Calculated properties

## amorphous Y51Zr29Lu12Ti8 oxide
r²SCAN+rVV10 results
remark: a learned potential made the glass
constant-volume specific heat (harmonic approximation, 100 K): 0.175 J g⁻¹ K⁻¹
constant-volume specific heat (harmonic approximation, 150 K): 0.269 J g⁻¹ K⁻¹
constant-volume specific heat (harmonic approximation, 200 K): 0.339 J g⁻¹ K⁻¹
constant-volume specific heat (harmonic approximation, 250 K): 0.389 J g⁻¹ K⁻¹
constant-volume specific heat (harmonic approximation, 300 K): 0.424 J g⁻¹ K⁻¹
constant-volume specific heat (harmonic approximation, 400 K): 0.467 J g⁻¹ K⁻¹

## a-Hf0.6Mg0.23Ti0.12Si0.05O1.77
r²SCAN+rVV10 results
remark: a learned potential made the glass
density ρ: 7.44 g/cc

## amorphous In67Sn33 oxide
r²SCAN+rVV10 results
remark: a learned potential made the glass
density ρ: 6.78 g/cc

## amorphous B45N40H10C5 at 2.497 g/cm³
r²SCAN+rVV10 results
remark: a learned potential made the glass
optical dielectric constant: 4.89
static dielectric constant: 8.31

## amorphous Ge27Sb25S24Se24
r²SCAN+rVV10 results
remark: a learned potential made the glass
mean Born effective charge of germanium: 2.21 e
mean Born effective charge of sulfur: -2.11 e
mean Born effective charge of antimony: 1.41 e
mean Born effective charge of selenium: -1.82 e

## a-Si-N-O (40 at.% N and 20 at.% O, balance Si), N self-interstitial, ⟨…⟩ over sites
HSE results
remark: this method failed its lab check in oxides; a learned potential made the glass
U_eff = E(q+1) + E(q−1) − 2E(q) at q = 0: 0.33 eV
U_eff = E(q+1) + E(q−1) − 2E(q) at q = -1: 1.87 eV

## amorphous Si89Ba11 oxynitride with 75% N
r²SCAN+rVV10 results
remark: a learned potential made the glass
density ρ: 3.264 g/cc
elastic modulus (E): 155.449 GPa
mean cation coordination number: 4.395
average bond length d_avg: 1.952 Å
energy of formation ΔE_f: -1.527 eV atom⁻¹

## a-Zn0.8Ge0.2O1.2
r²SCAN+rVV10 results
remark: a learned potential made the glass; this method failed its lab check; its conductivities tend to be low
AF thermal conductivity at 600 K: 0.770 W/m·K

## a-Al-N (50 at.% N, balance Al), Al vacancy
HSE results
remark: this method missed its lab check in oxides; a learned potential made the glass
std. dev. over sites, vertical level vs. VBM, -2 → -3: 0.35 eV
std. dev. over sites, vertical level vs. VBM, -3 → -2: 0.27 eV

## a-In0.46Al0.35Sn0.11Zn0.08O1.51
r²SCAN+rVV10 results
remark: a learned potential made the glass
mean Born effective charge of aluminum: 2.80 e
mean Born effective charge of indium: 3.22 e
mean Born effective charge of oxygen: -2.02 e
mean Born effective charge of tin: 3.96 e
mean Born effective charge of zinc: 2.13 e

## amorphous silicon yttrium scandium oxynitride (Si0.57Y0.3Sc0.13O1.233N0.368)
a learned potential results
density ρ: 3.599 g/cc
atom density: 76.803 atoms/nm³
mean cation coordination number: 5.011

## a-In0.79Ga0.14W0.07O1.6
r²SCAN with HSE06's shift results
remark: a learned potential made the glass
calculated optical band gap E_g from the Tauc plot: 2.683 eV
index of refraction at 633 nm: 2.106